Simulation summary

Formula; System; Method; Remark; Slab kinetic energy at 23.4 fs [eV]; Slab kinetic energy at 26.6 fs [eV]; Slab kinetic energy at 39.5 fs [eV]; Slab kinetic energy at 48.3 fs [eV]; Slab kinetic energy at 52 fs [eV]; Slab kinetic energy at 59.2 fs [eV]
bare W(100); one impact of a neutral 8 eV He atom, incident along the normal, on a line that passes 1.63 Å from W at the top and 1.06 Å from W 1.5 Å below the top, slab at 0 K, depths below the host's highest atom, negative above it; r2SCAN molecular dynamics; one trajectory, not a mean; 0.14; 0.31; 0.72; 0.70; 0.63; 0.47